## Ta5NbN6 in Pmm2, No. 25
r2SCAN+rVV10 results
density of states within about 0.4 eV of the Fermi level: 0.050 states/eV per atom

## SnSSe in P63mc, No. 186, free-standing 2D crystal, 1 ML
DFT-LDA results
remark: doubtful
ionization energy: 6.73 eV

## ScCoSi in Pnma, No. 62, (0 1 0) face, film 5.9 angstroms in thickness
DFT-LDA results
surface energy: 2.42 J/m2

## B1 sodium fluoride
r2SCAN+D3(BJ) results
shear modulus (Hill average): 36.71 GPa
Young's modulus (Hill average): 90.65 GPa
elastic constant C11: 129.4 GPa
elastic constant C12: 20.67 GPa
elastic constant C44: 28.09 GPa
Poisson's ratio (Hill average): 0.234
measured: shear modulus 31.3 GPa (298 K, Hill average of single-crystal elastic constants, ultrasonic), Young's modulus 76 GPa, C11 97 GPa (cubic, single crystal, 298 K), C12 23.8 GPa (NaCl type, single crystal, 300 K), C44 28.2 GPa (single crystal), Poisson's ratio 0.24

## ordered Cs0.5Rb0.5I, (11-20) surface slab, ~11 Å thick ({110} of the parent cubic lattice), outermost Rb replaced by K
DFT (PBE) results
electron affinity: 1.85 eV

## Na2ReI3Br3, free-standing 2D crystal
DFT (PBE) results
remark: doubtful: it includes the strain energy of another functional's geometry
energy of mixing from Na2ReI6 and Na2ReBr6 as such sheets: 2.278 meV/atom

## SrPb2Ti3O9 in P4mm, No. 99
MACE-MPA-0 (machine-learned potential) results
bulk modulus: 63 GPa

## ordered MoS1.25Se0.75 in P3m1, No. 156, bismuth replacing sulfur (Bi_{S}) (site 5 of 5), 1 out of 15
MACE-MPA-0+D3(BJ) (machine-learned potential) results
substitution energy: 2.36 eV

## SnSi2Ge3 in I-4m2, No. 119
r2SCAN meta-GGA results
lattice constant a: 4.048 Å
lattice constant c: 17.25 Å
density: 4.614 g/cm³
mean distance to the nearest neighbour: 2.454 Å
shortest distance between two atoms other than H: 2.424 Å

## InBAlAs3 in Imm2, No. 44
HSE06@PBE results
theoretical widest gap near the Fermi level: 0.870 eV
theoretical gap between filled and empty levels: 0.870 eV

## tellurium, (0001) surface slab, thickness ≈ 14 Å, Se substituted for the outermost Te
r2SCAN meta-GGA results
density of states within about 0.2 eV of the Fermi level: 0.334 states/eV per atom

## InSb3Se2STe3, free-standing 2D crystal
DFT (PBE) results
remark: doubtful
ionization energy: 5.33 eV

## InGaSSe in P-6m2, No. 187, germanium replacing gallium (Ge_{Ga}), 1 out of 8
PBE+D3(BJ) results
remark: doubtful: the moment doesn't fit the electron count, so bands are partly filled on this k-mesh
net spin moment of the cell: 0.556 μB
largest spin moment on one atom: 0.068 μB

## beta-tritin tetranitride in P63/m, No. 176, (0001) face, film 8.6 angstroms in thickness
DFT (PBE) results
work function: 5.55 eV

## alpha-germanium(II) telluride
DFT (PBEsol) results
theoretical smallest direct gap: 0.729 eV

## HfGe3Si4O16 in P1, No. 1
DFT (PBE) results
remark: doubtful: it includes the strain energy of another functional's geometry
energy of mixing from HfSiO4 and GeSiO4 in the P21 structure: 7.293 meV/atom

## ordered SnS0.5Se1.5 in P3m1, No. 156, bismuth replacing tin (Bi_{Sn}) (next to 6 Se), dopant: Bi, 12.5%
HSE06 hybrid DFT results
theoretical gap between filled and empty levels: 0.000 eV

## Ga3PSb2 in Imm2, No. 44, (0 1 0) face, film 12.7 angstroms in thickness
DFT (PBEsol) results
theoretical band gap: 0.22 eV

## 2H-carborundum in P63mc, No. 186, neutral carbon self-interstitial (C_{i}), 36-atom simulation cell
HSE06 hybrid DFT results
theoretical gap between filled and empty levels: 0.902 eV
net spin moment of the cell: 1.998 μB
largest spin moment on one atom: 0.360 μB

## Pd in Fm-3m, (110) surface, 8.4 Å film
DFT (PBE) results
theoretical band gap: 0.00 eV
measured: bulk Pd (Fm-3m): band gap 0 eV (a metal, no gap)

## YScInN3, (010) surface slab, thickness: approx. 7 Å, indexing: ordered cell, substitution: Ga for outermost Y
r2SCAN meta-GGA results
ionization energy: 4.78 eV

## Sc5InY2N8 in Pm, No. 6
PET-OMat-S (machine-learned potential) results
bulk modulus: 176 GPa

## TiNiS2 in Imm2, (010) surface, 5.6 Å film
r2SCAN meta-GGA results
work function: 4.82 eV

## open-framework elemental silicon (Si24) in Cmcm, No. 63
HSE06 hybrid DFT results
theoretical widest gap near the Fermi level: 1.060 eV
theoretical gap between filled and empty levels: 1.060 eV
measured: band gap 1.35 eV (Si24, quasi-direct)